| formula | space group | system | method | remark | surface energy σ [J/m2] |
|---|---|---|---|---|---|
| hexagonal TaInSe2 | P-6m2 | (11-20) facet, 6.8 Å thick | SevenNet-l3i5 (machine-learned potential) | - | 0.72 |
| monoclinic TaNb3V2C6 | C2/m | (100) facet, 4.6 Å thick | vdW-DF-C09 | doubtful: it includes the strain energy of another functional's geometry | 3.67 |
| NiCuO4 | Imma | (110) surface, 6.0 Å film | r2SCAN | doubtful: it includes the strain energy of another functional's geometry | 0.96 |
| orthorhombic FeNiB2 | Pmn21 | (100) facet, 9.2 Å thick | PET-OMat-S (machine-learned potential) | - | 2.80 |
| w-boron nitride | P63mc | (11-20) facet, 3.8 Å thick | PBE | - | 2.46 |
| chernovite-(Y) (yttrium arsenate) | - | (110) facet, 10.0 Å thick | MS2 | doubtful: it includes the strain energy of another functional's geometry | 0.91 |
| CuBiOTe | P4/nmm | (100) surface, 8.0 Å film | PBEsol+D3 | doubtful: it includes the strain energy of another functional's geometry | 0.67 |
| 2H-aluminum nitride | - | (10-10) facet, 5.4 Å thick | PBE | - | 1.98 |
| Hf4Al2CN | P-3m1 | (11-20) surface, 6.4 Å film | PET-OMat-S (machine-learned potential) | - | 1.93 |
| hexagonal ordered Hf0.5Zr0.5N | P-6m2 | (11-20) facet, 7.9 Å thick | PET-OMAD-S (machine-learned potential) | - | 2.53 |
| L12 Fe3Ni | Pm-3m | (111) facet, 4.1 Å thick | MACE-MPA-0 (machine-learned potential) | - | 1.90 |
| orthorhombic ordered Zr0.5Ti0.5O2 | P21212 | (010) facet, 10.3 Å thick | WC | doubtful: it includes the strain energy of another functional's geometry | 1.14 |